DFT (r2SCAN) gives substitutional C on an O site with added H near the amorphous Al₂O₃/amorphous InGa₃Zn₂O₈ interface (in the amorphous InGa₃Zn₂O₈, 1.0 Å away from interface 1) (remark: one site in one model; one charge is only metastable; the glass itself may hold the carrier; the passivant doesn't stay bonded at the defect; includes a wider rearrangement of the stack; an unsure charge correction; its depth differs with its charge; the same calculation in HSE06 missed its lab check) an E(+7/-1) − EV, with EV of amorphous InGa₃Zn₂O₈ of 1.90 eV.